Simulation summary

monoclinic AgF<sub>2</sub>Na (#11), +1% uniaxial strain along [100] by PBEsol (remark: doubtful) => ε<sub>∞</sub> (isotropic average) 3.344, n<sub>avg</sub> (long-wavelength limit, mean over directions) 1.829
tetragonal CdClF<sub>2</sub>Rb (#99) by PBEsol => ε<sub>∞</sub> (isotropic average) 2.546, n<sub>avg</sub> (long-wavelength limit, mean over directions) 1.596, birefringence n<sub>∥</sub> − n<sub>⊥</sub> relative to the optic axis 0.046
monoclinic BaLaNO (#8) by PBEsol (remark: doubtful: it relaxed to a cell whose proportions differ from the given one's by over 8%) => ε<sub>∞</sub> (isotropic average) 6.834, n<sub>avg</sub> (long-wavelength limit, mean over directions) 2.614
Ca3SiO5 (P-43m) by PBEsol => ε<sub>∞</sub> (isotropic average) 3.371, n<sub>avg</sub> (long-wavelength limit, mean over directions) 1.836, birefringence n<sub>∥</sub> − n<sub>⊥</sub> relative to the optic axis 0.000 [experiment: Ca3SiO5 (alite): refractive index = 1.718 (at 589 nm); Ca3SiO5 (hatrurite, R3m): size of the birefringence = 0.006 (at 589 nm, approximate value, natural mineral)]
tetragonal InS<sub>4</sub>TeTl (#82) by r²SCAN => ε<sub>∞</sub> (isotropic average) 7.957, n<sub>avg</sub> (long-wavelength limit, mean over directions) 2.821
MgZnTe2 (Pmc21), +1.2% biaxial strain in the (100) plane by r²SCAN+D3(BJ)-ATM => ε<sub>∞</sub> (isotropic average) 6.173, n<sub>avg</sub> (long-wavelength limit, mean over directions) 2.485
orthorhombic ordered CaMgSe<sub>0.5</sub>S<sub>1.5</sub> (#38) by PBEsol => ε<sub>∞</sub> (isotropic average) 5.219, n<sub>avg</sub> (long-wavelength limit, mean over directions) 2.284
orthorhombic BrCl<sub>5</sub>Sr<sub>3</sub> (#38) by LDA => ε<sub>∞</sub> (isotropic average) 3.331, n<sub>avg</sub> (long-wavelength limit, mean over directions) 1.825
cubic AgAsSr<sub>2</sub> (#225) by HLE16 (remark: doubtful) => ε<sub>∞</sub> (isotropic average) 22.49, n<sub>avg</sub> (long-wavelength limit, mean over directions) 4.743
tetragonal BeP<sub>4</sub>Si<sub>2</sub>Zn (#82) by PBEsol (remark: doubtful) => ε<sub>∞</sub> (isotropic average) 10.35, n<sub>avg</sub> (long-wavelength limit, mean over directions) 3.216
rhombohedral Ag<sub>3</sub>CsK<sub>2</sub>Sb<sub>2</sub> (#166) by PBEsol (remark: doubtful) => ε<sub>∞</sub> (isotropic average) 9.070, n<sub>avg</sub> (long-wavelength limit, mean over directions) 3.012
monoclinic SrS<sub>2</sub> (strontium disulfide) (#15) by PBEsol (remark: doubtful) => ε<sub>∞</sub> (isotropic average) 6.149, n<sub>avg</sub> (long-wavelength limit, mean over directions) 2.480
GaCu2BSe4 (I-4, No. 82) by PBEsol (remark: doubtful) => ε<sub>∞</sub> (isotropic average) 10.64, n<sub>avg</sub> (long-wavelength limit, mean over directions) 3.262
monoclinic Br<sub>4</sub>CdCl<sub>2</sub>IrRb (#5), +3.6% biaxial strain in the (100) plane by r²SCAN => ε<sub>∞</sub> (isotropic average) 3.213, n<sub>avg</sub> (long-wavelength limit, mean over directions) 1.792
tetragonal Ag<sub>3</sub>PO<sub>4</sub> (silver phosphate) (#121) by r²SCAN (remark: doubtful) => ε<sub>∞</sub> (isotropic average) 3.986, n<sub>avg</sub> (long-wavelength limit, mean over directions) 1.996 [experiment: Ag3PO4 (cubic H2_1, P-43n): refractive index = 1.975 (at 589 nm)]
tetragonal BeCN<sub>2</sub> (#122) by r²SCAN+D4 => ε<sub>∞</sub> (isotropic average) 3.537, n<sub>avg</sub> (long-wavelength limit, mean over directions) 1.881, birefringence n<sub>∥</sub> − n<sub>⊥</sub> relative to the optic axis 0.494
monoclinic ordered Sn<sub>0.5</sub>Ge<sub>0.5</sub>S<sub>2</sub> (#4) by PBEsol => ε<sub>∞</sub> (isotropic average) 6.851, n<sub>avg</sub> (long-wavelength limit, mean over directions) 2.617
hexagonal CaH<sub>6</sub>LuNa (#174) by AK13 => ε<sub>∞</sub> (isotropic average) 3.356, n<sub>avg</sub> (long-wavelength limit, mean over directions) 1.832, birefringence n<sub>∥</sub> − n<sub>⊥</sub> relative to the optic axis 0.066
SnPb3Se3Te (R3m) by PBEsol (remark: doubtful) => ε<sub>∞</sub> (isotropic average) 14.09, n<sub>avg</sub> (long-wavelength limit, mean over directions) 3.754
orthorhombic ordered AgGe<sub>0.5</sub>Si<sub>0.5</sub>S<sub>2</sub> (#42) by PBEsol (remark: doubtful) => ε<sub>∞</sub> (isotropic average) 8.873, n<sub>avg</sub> (long-wavelength limit, mean over directions) 2.979
tetragonal AgInTe<sub>2</sub> (silver indium telluride) (#121), -1% biaxial strain in the (110) plane by PBEsol (remark: doubtful) => ε<sub>∞</sub> (isotropic average) 10.08, n<sub>avg</sub> (long-wavelength limit, mean over directions) 3.175 [experiment: unstrained AgInTe2 (I-42d): electronic permittivity = 6.48 (300 K, E perpendicular to [111]); unstrained AgInTe2 (chalcopyrite, I-42d): refractive index = 3.4]
orthorhombic ordered Mg<sub>0.5</sub>Zn<sub>0.5</sub>Se<sub>0.5</sub>S<sub>0.5</sub> (#33) by AK13 => ε<sub>∞</sub> (isotropic average) 4.182, n<sub>avg</sub> (long-wavelength limit, mean over directions) 2.045
SrZnCdF6 (P312), +1% biaxial strain in the (0001) plane by r²SCAN+D4 => ε<sub>∞</sub> (isotropic average) 2.207, n<sub>avg</sub> (long-wavelength limit, mean over directions) 1.486, birefringence n<sub>∥</sub> − n<sub>⊥</sub> relative to the optic axis -0.043
orthorhombic CdPb<sub>2</sub>S<sub>3</sub> (#71) by PBEsol (remark: doubtful) => ε<sub>∞</sub> (isotropic average) 14.45, n<sub>avg</sub> (long-wavelength limit, mean over directions) 3.801